DFT (LDA) gives cesium nickel fluoride (CsNiF₃) [Pm-3m, cubic] (remark: not the ground state) a magnetic moment of 0.40 μB per atom. Experiment gives CsNiF3 (phase not stated) a saturation moment per atom of 0.12 μB (4.2 K, not the form ordering near 2.7 K).